Computed values

When the reaction C-H* + RuO4 → C-(RuO4·H)* at a full inhibitor layer of methanesulfonic acid (bound by MeSO3H + OH* → CH3SO3* + H2O; 0.7 per nm²) on methylated amorphous SiO2 (a model of SiOCH), with 2.8 Si-CH3 and 1.4 OH per nm² (1.45 nm² cell, gas at 10 Pa) is calculated with transition-state theory on HSE06-D3(BJ)//r2SCAN+rVV10 (remark: not checked against measurements; one patch of a glass that a learned potential made; the product can fall back, so it assumes a further step that takes 1 s; the slab may have a lower form; with estimated vibrations), the log₁₀ of the net reaction rate per surface site (s⁻¹) at 150 °C, side reactions ignored is -7.3, the log₁₀ of the net reaction rate per surface site (s⁻¹) at 250 °C, side reactions ignored is -5.9 and the log₁₀ of the net reaction rate per surface site (s⁻¹) at 350 °C, side reactions ignored is -4.9.